formula & case & functional & remark & reaction energy for filling the oxygen vacancy with ½F$_2$ (charge state 0 → +1, Fermi level at the CBM, negative if favorable) [eV] & reaction energy for filling the oxygen vacancy with ½F$_2$ (charge state +2 → +1, Fermi level at the CBM, negative if favorable) [eV] \\
\hline
F on O's site in amorphous InGaZnO4 of low density (4.75 g/cm³) & at an O site originally bonded to In at 2.11 Å, In at 2.14 Å, In at 2.26 Å & HSE & a learned potential made the glass; not checked against measurements; one site in one model & -4.11 & -5.15 \\